r2SCAN+rVV10 predicts that the (10-1) facet of In2AgNaSe4 [P2/c, No. 13] has an ionization potential of 5.23 eV.
DFT (r2SCAN) predicts that the (100) facet of SnRb4O4 [P21/c, No. 14] has an ionization potential of 3.05 eV.
DFT (r2SCAN) predicts that the (110) facet of Ta2Ti2O9 [P2/m, No. 10] has an ionization potential of 7.05 eV.
DFT (r2SCAN) predicts that the (102) facet of Al2BeGeN4 [I-42m, No. 121] has an ionization potential of 5.33 eV.
r2SCAN+rVV10 gives the (100) facet of AgGe2Br5 [C2/m, No. 12] an ionization potential of 6.30 eV.
DFT (r2SCAN) predicts that the (011) facet of TaLu3O7 [C2221, No. 20] has an ionization potential of 6.32 eV.
DFT (r2SCAN) gives the (010) surface of Cs5Ta2Nb3O10F10 [Cm] an ionization potential of 5.10 eV.
r2SCAN+rVV10 gives the (11-20) facet of WSbI [P63mc, No. 186] an ionization potential of 4.84 eV.
DFT (r2SCAN) predicts that the (201) facet of InPb2TlSe4 [Cmmm, No. 65] has an ionization potential of 4.83 eV.
DFT (r2SCAN) gives the (110) surface of Ga4SiSe4 [I-4] an ionization potential of 5.84 eV.
DFT (r2SCAN) predicts that the (010) facet of orthorhombic silver indium sulfide has an ionization potential of 6.03 eV.
DFT (r2SCAN) gives the (101) surface of anatase-type SnO2 [I41/amd] an ionization potential of 7.77 eV. As measured, SnO2 (P42/mnm) has an ionisation energy of 7.9 eV.